{"compound": "amorphous In₂O₃", "system": "O atom (bonded to 4 In; 3.45 Å from the defect) at an O vacancy with one H 3.3 Å away (charge -1; as H on metal; the missing O was bonded to 3 In; the metals nearest to the vacant site are In at 1.4 Å, In at 1.9 Å, In at 2.3 Å, In at 3.1 Å and In at 3.8 Å)", "method": "HSE06 on r²SCAN geometries", "remark": "such values missed their lab check; a learned potential made the glass; metals trap two of the electrons, and in HSE06 such forms are almost never as stable as charge +1", "¹⁷O C_Q [MHz]": 3.88}
{"compound": "amorphous In-Ga oxide (In:Ga = 2:1)", "system": "O atom (bonded to 4 In; to 5 In without the defect; 2.76 Å from the defect) at an O vacancy holding one H (charge +1; as H on metal; the missing O was bonded to 4 In; nearest metals In at 2.0 Å, In at 2.2 Å, In at 2.3 Å, In at 2.6 Å and In at 3.6 Å)", "method": "LAK on r²SCAN geometries", "remark": "such values missed their lab check; a learned potential made the glass", "¹⁷O C_Q [MHz]": -1.98}
{"compound": "amorphous Ga₂O₃", "system": "O atom (bonded to 3 Ga; 3.56 Å from the defect) at interstitial H (charge +1; as a hydroxyl; nearest metals Ga at 2.3 Å, Ga at 2.6 Å, Ga at 2.7 Å, Ga at 2.7 Å and Ga at 2.9 Å)", "method": "HSE06 on r²SCAN geometries", "remark": "such values missed their lab check; a learned potential made the glass", "¹⁷O C_Q [MHz]": 4.61}
{"compound": "amorphous oxide of In and Zn in the atomic ratio 1:1", "system": "O atom (bonded to 1 In and 3 Zn; 3.87 Å from the defect) at an O vacancy (charge 0; the missing O was bonded to 1 In and 3 Zn; nearest metals In at 1.5 Å, Zn at 1.9 Å, Zn at 2.2 Å, Zn at 2.9 Å and Zn at 3.3 Å)", "method": "r²SCAN", "remark": "such values missed their lab check; a learned potential made the glass; the sign means little, as η is near 1", "¹⁷O C_Q [MHz]": 2.91, "quadrupolar asymmetry parameter ηQ": 0.92}